First-principles data

We ran DFT (PBEsol) on the (100) surface of NiAl$_5$ in #12 (20.0 Å film) and found that its surface formation energy is 0.88 J/m².